Computed values

formula; system; theory; on-site force constant of Zn (in any direction) [eV/Å²]
AlSb (aluminum antimonide); interstitial Zn (Znᵢ), neutral charge state; r2SCAN meta-GGA; 3.3